DFT results

SiH(CH3)3 adsorbed on Ru(0001) precovered with 9.8 O per nm², 1.02 nm² cell; r²SCAN+rVV10//rev-vdW-DF2 (remark: the same calculation in rev-vdW-DF2 missed its lab check on clean surfaces); adsorption energy (negative if bound) -1.50 eV